Computed values

Mg5Ga2Sn2 [Cmce], 119Sn Mössbauer spectrum by r2SCAN meta-GGA -> isomer shift against CaSnO3 or SnO2 (Sn) 2.42 mm/s, quadrupole splitting (Sn) 1.43 mm/s, field gradient Vzz (Sn) -16.9 ×10²¹ V/m², field gradient's asymmetry (Sn) 0.38
LaTiSn3 [P63/mmc, No. 194], 119Sn Mössbauer spectrum by r2SCAN meta-GGA -> isomer shift against CaSnO3 or SnO2 (Sn) 1.99 mm/s, quadrupole splitting (Sn) -0.53 mm/s, field gradient Vzz (Sn) 5.61 ×10²¹ V/m², field gradient's asymmetry (Sn) 0.91
Ti6SnBi [Amm2, No. 38], 119Sn Mössbauer spectrum by r2SCAN meta-GGA -> isomer shift against CaSnO3 or SnO2 (Sn) 1.50 mm/s, quadrupole splitting (Sn) -0.28 mm/s, field gradient Vzz (Sn) 3.18 ×10²¹ V/m², field gradient's asymmetry (Sn) 0.65
Hf2Sn [Cmmm], 119Sn Mössbauer spectrum by r2SCAN meta-GGA -> isomer shift against CaSnO3 or SnO2 (Sn) 1.55 mm/s, quadrupole splitting (Sn) -0.54 mm/s, field gradient Vzz (Sn) 5.73 ×10²¹ V/m², field gradient's asymmetry (Sn) 0.90
Ca3Cu2Sn2P4 [P-3m1, No. 164], 119Sn Mössbauer spectrum by r2SCAN+rVV10 -> isomer shift against CaSnO3 or SnO2 (Sn) 2.94 mm/s, quadrupole splitting (Sn) 0.80 mm/s, field gradient Vzz (Sn) -9.62 ×10²¹ V/m², field gradient's asymmetry (Sn) 0.00
SnGe2S6 [C2/c, No. 15], 119Sn Mössbauer spectrum by r2SCAN+rVV10 -> isomer shift against CaSnO3 or SnO2 (Sn) 1.40 mm/s, quadrupole splitting (Sn) 0.40 mm/s, field gradient Vzz (Sn) -4.44 ×10²¹ V/m², field gradient's asymmetry (Sn) 0.72
BaMgSnAs2 [Cmc21, No. 36], 119Sn Mössbauer spectrum by r2SCAN+rVV10 -> isomer shift against CaSnO3 or SnO2 (Sn) 2.60 mm/s, quadrupole splitting (Sn) 1.30 mm/s, field gradient Vzz (Sn) -15.5 ×10²¹ V/m², field gradient's asymmetry (Sn) 0.26
SnTaNbO6 [P-31c], 119Sn Mössbauer spectrum by r2SCAN meta-GGA -> isomer shift against CaSnO3 or SnO2 (Sn) 4.40 mm/s, quadrupole splitting (Sn) 0.16 mm/s, field gradient Vzz (Sn) -1.90 ×10²¹ V/m², field gradient's asymmetry (Sn) 0.00